Calculated properties

* pristine Ni(111), ordered monolayer of the phosphonic acid C11H25O3P (R-PO(OH)2 → RPO3H* + ½ H2, R = undecyl), 3.21 molecules per nm², 1 per cell: r²SCAN+rVV10 on rev-vdW-DF2 geometries (remark: not checked against measurements; uncertain by about 0.2 μB) change in the ferromagnetic slab's spin moment on coating 0.2 μB per molecule